First-principles data

r2SCAN+U shifted to the HSE06 gap run on Fe2CaNaSi4O12 (P1, no. 1) finished: long-wavelength limit of the optical refractive index n_∞ = 1.79, high-frequency dielectric constant = 3.19, index of refraction at 589 nm = 1.78, long-wavelength Δn = 0.075, optical anisotropy Δn (589 nm) = 0.082, direct-transition absorption onset at α = 1 × 10⁴ cm⁻¹ = 1.42 eV
r²SCAN run on AuCu6Pd5 (Cmmm, no. 65) finished: lightness (L*) = 82, CIE a* = 0.00, CIELAB b* = 5, C* value in CIELAB color space = 5
r²SCAN run on TaFrTeO6 (P312, no. 149) finished: average atomic basin volume of francium from Bader analysis = 42.1 Å^3, average atomic basin volume of tantalum from Bader analysis = 9.3 Å^3, average atomic basin volume of tellurium from Bader analysis = 8.8 Å^3, average atomic basin volume of oxygen from Bader analysis = 16.6 Å^3
r²SCAN run on SnHf2 (Cmmm, no. 65), 119Sn Mössbauer spectrum finished: Sn isomer shift relative to CaSnO3 or SnO2 = 1.55 mm/s, tin quadrupole splitting Δ = -0.54 mm/s, electric field gradient (EFG) V_zz at tin nuclei = 5.73 ×10²¹ V/m², EFG asymmetry parameter η at the Sn site = 0.90
r²SCAN run on Ni6Eu3Si2 (Im-3m, no. 229) finished: normalized volume derivative of the magnetic moment, (V/M)(dM/dV) = -0.02, inverse volume compressibility = 96.6 GPa
r²SCAN run on ZnNi3Y2Si4 (P-4m2, no. 115) finished: absorptive part ε_2 of the interband dielectric function averaged from 800 to 2500 nm = 25
r²SCAN run on AlZn3Ca3 (Cmcm, no. 63) finished: R(450 nm) = 59 %, R(550 nm) = 67 %, R(633 nm) = 70 %, R(650 nm) = 69 %
r²SCAN run on PtNi (Pmma, no. 51) finished: magnitude of the spin contribution to the nickel magnetic moment in the presence of SOC = 0.96 Bohr magnetons, magnitude of the spin contribution to the platinum magnetic moment in the presence of SOC = 0.41 Bohr magnetons, total spin magnetization with SOC = 1.29 μB per formula unit
r2SCAN shifted to the HSE06 gap run on Rb2BiMoO8P (Ibca, no. 73) finished: long-wavelength limit of the optical refractive index n_∞ = 1.82, high-frequency dielectric constant = 3.30, index of refraction at 589 nm = 1.85, long-wavelength Δn = 0.029, optical anisotropy Δn (589 nm) = 0.029, Abbe number (ν_d) = 31
r2SCAN+rVV10 run on RaAl2(CO3)2(OH)4·3H2O (P-1, no. 2) finished: formation enthalpy = -1.8 eV per atom
r2SCAN+rVV10 run on Fe3Te2Se (Cmm2, no. 35) finished: average atomic basin volume of iron from Bader analysis = 13.6 Å^3, average atomic basin volume of tellurium from Bader analysis = 35.8 Å^3, average atomic basin volume of selenium from Bader analysis = 29.7 Å^3
r2SCAN+rVV10 run on CsCuTcBr6 (P312) finished: average atomic basin volume of cesium from Bader analysis = 39.3 Å^3, average atomic basin volume of copper from Bader analysis = 12.5 Å^3, average atomic basin volume of technetium from Bader analysis = 14.0 Å^3, average atomic basin volume of bromine from Bader analysis = 35.1 Å^3
r²SCAN run on Co2La2P2N (C2/m, no. 12) finished: plasma frequency = 2.87 eV, v_F,rms = 2.79 ×10⁵ m/s, figure of merit ρ_0λ = 18.5 ×10⁻¹⁶ Ω m², lowest Drude plasma frequency = 2.10 eV, max. plasma freq. = 3.42 eV, best-axis ρλ = 13.8 ×10⁻¹⁶ Ω m²
r²SCAN run on CoNi2Pt (I-4m2) finished: density of electronic states at ε_F = 1.01 per eV per atom
r²SCAN run on Sn2Au2Mg2Ba (R-3m, no. 166) finished: Ba 5p electron count per atom (filled states) = 6.0, centre of gravity of the occupied Ba 5p states with respect to the Fermi energy = -14.15 eV, Au 5d electron count per atom (filled states) = 9.7, centre of gravity of the occupied Au 5d states with respect to the Fermi energy = -5.02 eV, Sn 5s electron count per atom (filled states) = 1.7, centre of gravity of the occupied Sn 5s states with respect to the Fermi energy = -7.53 eV
r²SCAN run on HfRh2Ge (Cmcm, no. 63) finished: electric field gradient (EFG) V_zz at germanium nuclei = 6.96 ×10²¹ V/m², EFG asymmetry parameter η at the Ge site = 0.82, absolute value of eQV_zz/h at the germanium nucleus = 33.0 MHz, max. NQR freq. (Ge) = 5.18 MHz